compound & space group & case & functional & DOS within ~0.4 eV of E_F [states/eV per atom] \\
\hline
SbTe2 & P-3m1, #164 & neutral Sb(Te), 27 atoms per supercell & r2SCAN+D3(BJ) & 0.509 \\